Computed values

## a-InGaO (In:Ga = 1:2), O atom (bonded to 3 Ga at 1.86 to 1.92 Å), defect-free, melt-quenched sample 8
r2SCAN with semicore states results
remark: such values missed their lab check; a learned potential made the glass
quadrupole coupling C_Q of ¹⁷O: 6.01 MHz